compound; system; method; binding energy of occupied level 1 (counted from the highest, with levels of like energy grouped) [eV]; binding energy of occupied level 2 (counted from the highest, with levels of like energy grouped) [eV]; binding energy of occupied level 3 (counted from the highest, with levels of like energy grouped) [eV]; binding energy of occupied level 4 (counted from the highest, with levels of like energy grouped) [eV]; binding energy of occupied level 5 (counted from the highest, with levels of like energy grouped) [eV]; binding energy of occupied level 6 (counted from the highest, with levels of like energy grouped) [eV]
gaseous PH2(NHtBu); name: (tert-butylamino)phosphine; G0W0@ωB97X-D3(BJ)//ωB97X-D3(BJ); 9.2; 9.5; 11.9; 12.3; 13.1; 13.3